{"compound": "orthorhombic Cr2B", "method": "DFT (r2SCAN)", "maximum distance from B to its first-shell neighbors [Å]": 2.187}